Within r2SCAN, InLi3O3 (P-31m, #162) is found to have a ΔH_f of -1.9 eV atom⁻¹.

Within r2SCAN+rVV10, Li3P (trilithium phosphide) (Fm-3m, #225) is found to have a ΔH_f of -0.8 eV atom⁻¹.

ThNa2F6 (P321, #150) was studied in r2SCAN, where its ΔH_f equals -3.9 eV atom⁻¹.

Cs4CdZnO4 (P21212) was studied in r2SCAN, where its ΔH_f equals -1.3 eV atom⁻¹.

Within r2SCAN, Al2Re (I4/mmm, #139) is found to have a ΔH_f of -0.3 eV atom⁻¹.

Within r2SCAN, Cs2Sn2O3 (I213) is found to have a ΔH_f of -1.6 eV atom⁻¹.

GaScO3 (P63cm, #185) was studied in r2SCAN, where its ΔH_f equals -3.0 eV atom⁻¹.

Within r2SCAN, Pt3NdSi (P4mm, #99) is found to have a ΔH_f of -1.2 eV atom⁻¹.

AuNaF6 (R-3, #148) was studied in r2SCAN, where its ΔH_f equals -1.6 eV atom⁻¹.

Within r2SCAN, KBrF6 (potassium hexafluorobromate(V)) (R-3m, #166) is found to have a ΔH_f of -1.6 eV atom⁻¹.

LiPO3 (lithium metaphosphate) (R3c, #161) was studied in r2SCAN, where its ΔH_f equals -2.0 eV atom⁻¹. When LiPO3 (monoclinic, P2/c) is measured, the formation enthalpy is -1254.8 kJ/mol (298 K).

Within r2SCAN+rVV10, PdBa (Cmcm, #63) is found to have a ΔH_f of -0.6 eV atom⁻¹.